When one impact of a neutral 25 eV Ar atom on pristine Si(100) in the p(2×2) asymmetric-dimer structure (incident at 30° from the normal, on a line that passes 0.69 Å from Si at the top and 1.27 Å from Si 1.4 Å below the top, slab at 0 K) is calculated with RPBE on r²SCAN geometries (remark: not checked against measurements; not converged with the k-mesh; one trajectory, not a mean), the residual energy change ΔE (relaxed slab and departed species at rest minus unperturbed slab and free projectile) is 3.05 eV.

We ran DFT (r2SCAN) on one impact of a neutral 25 eV Cl atom on fluorinated (-111)-oriented surface of monoclinic-phase HfO2 with fluorine at 18.3 atoms per square nanometre (incident along the normal, on a line that passes 1.14 Å from F 1.0 Å above the top and 1.30 Å from Hf 0.5 Å below the top, slab at 0 K) (remark: not checked against measurements; one trajectory, not a mean; too near zero to tell its sign) and found that its residual energy change ΔE (relaxed slab and departed species at rest minus unperturbed slab and free projectile) is -0.01 eV.

When one impact of a neutral 35 eV Ar atom on clean amorphous Al2O3 surface (incident along the normal, on a line that passes 0.79 Å from O 0.6 Å below the top and 0.88 Å from Al 1.2 Å below the top, slab at 0 K) is calculated with DFT (r2SCAN) (remark: not checked against measurements; one trajectory, not a mean; a learned potential made the glass), the residual energy change ΔE (relaxed slab and departed species at rest minus unperturbed slab and free projectile) is 1.77 eV.